GGA-PBE run on trigonal bismuth vanadate (No. 154) finished: ρ_calc = 4.86 g/cm³, energy above the convex hull of competing phases = 23 meV per atom, cohesive energy of the solid = 5.36 eV per atom [experimental value: BiVO4 (pucherite, Pbcn): density = 6.63 g/cm³ (calculated from unit cell, X-ray)]
r2SCAN+rVV10 run on monoclinic Ru2Cl3F5 (No. 5) finished: ρ_calc = 3.48 g/cm³, energy above the convex hull of competing phases = 133 meV per atom, cohesive energy of the solid = 3.59 eV per atom, Fermi-level density of states = 0.40 per eV per atom
r2SCAN+D4 run on triclinic (P2I4)(NH3) (No. 1) finished: ρ_calc = 3.57 g/cm³, energy above the convex hull of competing phases = 108 meV per atom
r²SCAN run on cubic beryllium phosphide (No. 206) finished: ρ_calc = 2.23 g/cm³, energy above the convex hull of competing phases = 28 meV per atom, cohesive energy of the solid = 3.94 eV per atom [experimental value: density = 2.25 g/cm³ (cubic, anti-Mn2O3 type, 298 K)]